Q: What does hybrid DFT (HSE06) give for WVO₄ (#65) (AFM, alternating (110) planes)?
A: The net magnetic moment μ is 0.0 Bohr magnetons per atom.

Task: estimate the PET-MAD-S 1.6 (machine-learned potential) result for wurtzite LiI (under biaxial strain of -0.75% in the (0001) plane).
Answer: elastic strain energy 0.225 meV/atom and ⟨σ∥⟩ (tension positive) -0.129 GPa

Task: estimate the SCAN result for TiNbAlC (#164) (+1.2% axial strain in the [0001] direction).
Answer: N(E) within ~0.2 eV of EF 0.285 states/eV per atom

Task: estimate the DFT (PBEsol) result for edgarbaileyite (Hg₆Si₂O₇) (+2% biaxial strain parallel to (010), zero out-of-plane strain) (remark: doubtful).
Answer: elastic strain energy 10.09 meV/atom